First-principles data

r²SCAN+rVV10 gives ordered Si2.5Ge0.5C2 (space group I-4) (remark: doubtful) an electron band mass of 0.25 m0.